Formula & Case & Theory & Remark & C_Q(¹⁷O) [MHz] \\
\hline
amorphous InGaZnO4 of low density (4.75 g/cm³) & O atom (bonded to 1 In and 2 Zn; 3.76 Å from the defect) at an O vacancy (charge +2; the missing O was bonded to 2 Ga and 1 Zn; nearest metals Ga at 2.5 Å, Ga at 2.9 Å, Zn at 3.0 Å, Ga at 3.6 Å and In at 3.8 Å) & LAK on r²SCAN geometries & such values missed their lab check; a learned potential made the glass & 4.30 \\